cubic perovskite barium zirconium oxide, (110) in-plane biaxial strain of +1% by PBE0 → theoretical band gap 5.3 eV [lab value: unstrained BaZrO3 (cubic perovskite, Pm-3m): band gap 5.3 eV]
face-centered cubic titanium by DFT-PBEsol → density of states within about 0.2 eV of the Fermi level 1.644 states/eV per atom, mean Fermi velocity 3.561 10⁵ m/s, shear modulus (Hill average) 37.47 GPa, Young's modulus (Hill average) 101.5 GPa, elastic constant C11 141.4 GPa, elastic constant C12 104.3 GPa [lab value: Ti (P63/mmc): shear modulus 44.8 GPa (polycrystal, 298 K); Ti (hcp, P63/mmc): Young's modulus 116 GPa]
orthorhombic silicon(IV) selenide, (001) in-plane biaxial strain of -0.75% by PBEsol+D3 (remark: doubtful: it relaxed to a cell whose proportions differ from the given one's by over 8%) → hole mass (harmonic mean over directions) 0.954 m_e, energy relative to the unstrained cell 0.414 meV/atom, mean in-plane stress, positive in tension -0.364 GPa
ZrTi3O8 (space group C222), +3% uniaxial strain along [001], other dimensions held by DFT-PBEsol → mean distance to the nearest neighbour 1.966 Å, shortest distance from Zr to its first shell of neighbours 2.070 Å, longest distance from Zr to its first shell of neighbours 2.111 Å
lithium hexafluoromanganate(IV) (space group P-31c, No. 163), uniaxially strained by +4.5% along [0001] by PBE+U → net moment 0.3 μB per atom
orthorhombic zinc tin nitride (space group Pna2_1, No. 33) by SevenNet-l3i5 (machine-learned potential) → volume 14 Å³ per atom
In2GaP2Bi (space group P3m1, No. 156) by DFT-r2SCAN → theoretical band gap 0.0 eV
BaSrZr2O6 (space group Amm2, No. 38) by DFT-PBE → mean electron mass 0.53 electron masses
BaCu3Ga4 (space group P4/mmm, No. 123) by PET-OMat-S (machine-learned potential) → volume 19 Å³ per atom
GeSi3 (space group P2/m), +0.5% uniaxial strain along [100] by PET-OMAD-S (machine-learned potential) → volume 21 Å³ per atom
Sc2Au2Sn (space group P4/mbm, No. 127), keeping the Sc2Ni2Sn lattice by DFT-r2SCAN → density of states within about 0.2 eV of the Fermi level 0.324 states/eV per atom
CrVSe4 (space group Imma, No. 74) by DFT-r2SCAN → theoretical band gap 0.0 eV